Computed values

- YSc3(BO3)4 (space group R32), (10-11) surface, ending in 2 O over Sc, from the bulk band edges: r2SCAN ionization potential 7.28 eV
- La2 Mg1 O4(101) (space group I4/mmm, no. 139), half a layer of MgO termination above O, from the bulk band edges: r2SCAN ionization potential 5.06 eV
- Au2 Ba1 P4(012) (space group Fddd, no. 70), Au termination above P, from the bulk band edges: r2SCAN ionization potential 4.42 eV
- Ge1 Mg6 O8(100) (space group Fm-3m, no. 225), Mg₂GeO₄ termination above O, from the bulk band edges: r2SCAN ionization potential 6.36 eV
- Ca1 La2 Mo1 O6(001) (space group P2₁/c, no. 14), 2 O termination above CaMo, from the bulk band edges: HSE06 ionization potential 3.75 eV
- Fe1 La3 Mn1 S7(11-20) (space group P6₃, no. 173), La termination above LaS₂, from the bulk band edges: r2SCAN ionization potential 3.93 eV
- O9 Y1 Zr4(001) (space group P1, no. 1), O termination above Zr and O, from the bulk band edges: HSE06 ionization potential 2.80 eV
- Bi1 P1 Sr2 Zn1(001) (space group P2₁/m, no. 11), Sr termination above Bi, from the bulk band edges: HSE06 ionization potential 2.40 eV